Calculated properties

crystal; space group; method; remark; ΔH_mix relative to YSc₂N₃ (Pmmm) and YAl₂N₃ (Pmmm) [meV per atom]
Y2Sc3AlN6; Pmmm; LDA; doubtful: it includes the strain energy of another functional's geometry; 39.40